r²SCAN predicts that a neutral P-on-Hf antisite in HfZr3P4 (Pm-3m) (32-atom cell) has a N(E) within ~0.4 eV of E<sub>F</sub> of 0.446 states/eV per atom.
HSE12 gives a neutral Ag-on-Ni antisite defect in ZrNi<sub>4</sub>Ag (F-43m, #216) (24-atom cell) a N(E) within ~0.4 eV of E<sub>F</sub> of 0.351 states/eV per atom.
PET-OMAD-S (machine-learned potential) gives a neutral Pd-on-Ta antisite defect in HfTaPd<sub>6</sub> (P6<sub>3</sub>/mmc, #194) (48-atom cell, from the pure elements) an E<sub>form</sub> of 0.69 eV.
SevenNet-l3i5 (machine-learned potential) gives Sc<sub>2</sub>CuS<sub>2</sub>Te<sub>2</sub>O<sub>14</sub> (P-1, #2) a formation energy from the elements of -1.75 eV/atom.
r²SCAN predicts that Ca<sub>2</sub>TiNi<sub>3</sub>As<sub>4</sub> (C222, #21) has a N(E) within ~0.4 eV of E<sub>F</sub> of 0.457 states/eV per atom.
HSE06 gives a (100)-oriented film of FePtNi (about 8 Å thick (on the ordered crystal's own axes), with Pd for the outermost Fe) a N(E) within ~0.2 eV of E<sub>F</sub> of 0.307 states/eV per atom, a spin polarization near E<sub>F</sub> of -27.85 % and a largest local spin magnetic moment μ<sub>spin</sub> of 3.528 μB.
LDA gives Nb<sub>6</sub>SeS (Pm-3, #200) (remark: doubtful: it includes the strain energy of another functional's geometry) an excess enthalpy over a mechanical mixture of Pm-3n Nb<sub>3</sub>S and Pm-3n Nb<sub>3</sub>Se of 6.668 meV atom⁻¹.
PET-OMAD-S (machine-learned potential) gives Cd<sub>2</sub>HgSeTe<sub>2</sub> (Cm, #8) an atomic volume of 32.3 Å3/atom.
r²SCAN predicts that the (110) surface of Ta5Mo3 (P4/mmm) (11.4 Å film) has a surface energy σ of 2.73 J/m^2.
PBEsol+DMFT gives a neutral Zr-on-Hf antisite defect in Hf<sub>3</sub>Zr<sub>3</sub>NiSb<sub>2</sub> (P31m, #157) (27-atom cell) a largest long-lived d-shell local moment in the paramagnetic state of 0.053 μB and a largest equal-time local magnetic moment of any d shell of 1.079 μB.
HSE06 gives Mn replacing Zn (site 4 of 5) in CdZn<sub>5</sub>O<sub>6</sub> (Pm, #6) (1 in 10) a calculated E<sub>gap</sub> (HOMO-LUMO) of 1.107 eV, a total spin magnetic moment of the cell of 5 μB and a largest local spin magnetic moment μ<sub>spin</sub> of 4.225 μB.
HSE06 gives a (001)-oriented film of Ta<sub>2</sub>Rh<sub>2</sub>In (about 8 Å thick (on the ordered crystal's own axes), with Mo for the outermost Ta) a workfunction of 4.25 eV.
HSE06 predicts that the (100) surface plane of IrBiS (Pca2<sub>1</sub>, #29) (6.1 Å film) (remark: doubtful: it includes the strain energy of another functional's geometry) has a surface energy σ of 0.92 J/m^2.
PBEsol gives Y<sub>6</sub>PdCu<sub>5</sub> (Cmmm, #65) a lowest zone-centre optic mode frequency (negative when imaginary) of 50.92 cm⁻¹.
PET-OMAD-S (machine-learned potential) gives the (100) surface plane of CuZrP<sub>2</sub> (P4/nmm, #129) (8.9 Å film) a surface energy σ of 1.57 J/m^2.
PBEsol predicts that FeCoNi<sub>6</sub> (Fm-3m, #225) has an atomic volume of 10.5 Å3/atom.
rVV10 predicts that a two-dimensional structure of Sn<sub>3</sub>S<sub>3</sub>Se<sub>2</sub>Te (Cm, #8) (1 layer) has a formation energy from the elements of -0.22 eV/atom.
LDA predicts that Nb replacing Cr in V<sub>7</sub>Cr (I4/mmm, #139) (1 in 4) (remark: doubtful: it includes the strain energy of another functional's geometry) has an energy of substitution of 0.48 eV.
r²SCAN gives YScCSe (P63mc) a N(E) within ~0.4 eV of E<sub>F</sub> of 0.055 states/eV per atom.
rev-vdW-DF2 predicts that full-Heusler ZrRu<sub>2</sub>Sn has a N(E) within ~0.4 eV of E<sub>F</sub> of 0.230 states/eV per atom.
HSE06 gives Co8Si3Ge (Pm) (remark: doubtful: the cells may be in different spin or electronic states, so their differences needn't come from the stated change) a net magnetic moment μ of 0.70 μB/atom.
r²SCAN+SOC gives the (110) surface of NbRh2Al3 (P4/mmm) (10.4 Å film) a workfunction of 4.57 eV.
r²SCAN+rVV10 predicts that the (100) surface plane of Ba<sub>2</sub>CdBi<sub>2</sub> (Cmc2<sub>1</sub>, #36) (5.0 Å film) has a VBM depth below vacuum of 2.72 eV.
HISS gives RuSnPb (Ima2, #46) a N(E) within ~0.4 eV of E<sub>F</sub> of 0.453 states/eV per atom, a Voigt–Reuss–Hill shear modulus of 62.31 GPa, an E<sub>Hill</sub> of 160.7 GPa, a frequency of the highest optical mode at Γ in the computed cell of 218.7 cm⁻¹, an excess enthalpy over a mechanical mixture of I4/mcm RuSn<sub>2</sub> and I4/mcm RuPb<sub>2</sub> of 20.51 meV atom⁻¹ and a Poisson's ratio (Voigt–Reuss–Hill average) of 0.289.